Computed values

At the PET-OMat-S (machine-learned potential) level, Si1 Sn1 Ta3 (Cmmm, No. 65) (remark: without LO-TO splitting) shows a maximum zone-center phonon frequency (no LO-TO splitting) of 424 cm-1.

At the GGA-PBEsol level, Li1 Rh1 Sb1 Y1 (F-43m, No. 216) (remark: without LO-TO splitting) shows a maximum zone-center phonon frequency (no LO-TO splitting) of 344 cm-1.

At the SevenNet-l3i5 (machine-learned potential) level, Mn1 Nb2 Zr1 (P4/mmm, No. 123) (remark: without LO-TO splitting) shows a maximum zone-center phonon frequency (no LO-TO splitting) of 188 cm-1.

At the r²SCAN+D3(BJ)-ATM level, InSiGe2C3N (Pm) (remark: without LO-TO splitting) shows a maximum zone-center phonon frequency (no LO-TO splitting) of 805 cm-1.

At the PET-OMat-S (machine-learned potential) level, Ba5 Hg1 (C2/m, No. 12) (remark: without LO-TO splitting) shows a maximum zone-center phonon frequency (no LO-TO splitting) of 78 cm-1.

At the r²SCAN level, Cd2 Mg1 Se1 Te2 (Immm, No. 71) (remark: without LO-TO splitting) shows a maximum zone-center phonon frequency (no LO-TO splitting) of 201 cm-1.

At the PET-OMAD-S (machine-learned potential) level, B1 P2 Sc4 (I4/mmm, No. 139) (remark: without LO-TO splitting) shows a maximum zone-center phonon frequency (no LO-TO splitting) of 672 cm-1.

According to PET-OMAD-S (machine-learned potential), As1 Ga2 In3 Sb4 (R3m, No. 160) (remark: without LO-TO splitting) has a maximum zone-center phonon frequency (no LO-TO splitting) of 235 cm-1.